Simulation summary

* SrPt2S3 (P4_12_12, #92): r2SCAN meta-GGA occupation n_5d per Pt atom 8.7, Pt 5d-band center vs. VBM (occupied states) -2.87 eV, occupation n_3p per S atom 4.7, S 3p-band center vs. VBM (occupied states) -3.49 eV
* Sc3WMn8 (P1, #1): r2SCAN meta-GGA 11 component of the elastic stiffness tensor in Voigt notation 176 GPa, 12 component of the elastic stiffness tensor in Voigt notation 28.9 GPa, 13 component of the elastic stiffness tensor in Voigt notation 31.0 GPa, 22 component of the elastic stiffness tensor in Voigt notation 165 GPa, 23 component of the elastic stiffness tensor in Voigt notation 19.1 GPa, 33 component of the elastic stiffness tensor in Voigt notation 166 GPa
* Pt2ZrGa (P6_3/mmc, #194): r2SCAN meta-GGA formation energy per atom -1.09 eV/atom
* CsRbSe (Pnma, #62): r2SCAN+rVV10 shifted to the HSE06 gap refractive index na at 589 nm 2.06, refractive index along the b axis at 589 nm 2.04, RI at 589 nm (along c) 2.06
* Li3Sm2YTe6 (C2/m, #12): r2SCAN+rVV10 shifted to the HSE06 gap (remark: 4f levels left out) theoretical absorption onset energy minus bandgap 1.28 eV, direct-transition absorption onset at α = 10 × 10⁴ cm⁻¹ 2.78 eV, direct optical absorption coefficient α at λ = 589 nm 0.00 per μm, limiting efficiency of a 0.5-micrometre-thick solar cell based on the direct absorption spectrum 4.5 %
* SrIrPdGaSn (P4/nmm, #129): r2SCAN meta-GGA bare intraband plasma frequency ħω_p 4.30 eV, minimum unscreened plasma energy over polarizations 3.63 eV, lowest plasmon energy ħω_pl 12.62 eV, −ε1/ε2 at 633 nm 0.34, solar absorptance at zero transmittance 39 %, fraction of daylight transmitted by a 10-nm-thick film 33 %
* Ca6LaTe8 (Fm-3m, #225): r2SCAN+rVV10 11 component of the elastic stiffness tensor in Voigt notation 76.4 GPa, 12 component of the elastic stiffness tensor in Voigt notation 14.9 GPa, 44 component of the elastic stiffness tensor in Voigt notation 11.4 GPa
* CoGaAlO4 (P4122): HSE06 hybrid DFT theoretical minimum direct energy gap 4.16 eV
* Ni5Ge2 (Cccm, #66): r2SCAN meta-GGA Fermi-level density of states 0.65 per eV per atom
* SrNi4Sn6 (I-42m): r2SCAN meta-GGA formation energy per atom -0.22 eV/atom
* Ca3Pd2Sb2 (Pbcm, #57): r2SCAN meta-GGA occupation n_4d per Pd atom 9.6, DOS-weighted average of E − EF over occupied Pd 4d states -3.33 eV, occupation n_5s per Sb atom 1.7, DOS-weighted average of E − EF over occupied Sb 5s states -10.01 eV, occupation n_5p per Sb atom 4.5, DOS-weighted average of E − EF over occupied Sb 5p states -3.06 eV
* hcp Eu (P63/mmc), 151Eu Mössbauer spectrum: r2SCAN meta-GGA Eu isomer shift δ (vs. EuF3) -6.0 mm/s, nuclear quadrupole coupling constant of europium 2.36 mm/s, principal EFG component Vzz at the Eu site 1.88 ×10²¹ V/m², Eu quadrupolar asymmetry parameter ηQ 0.00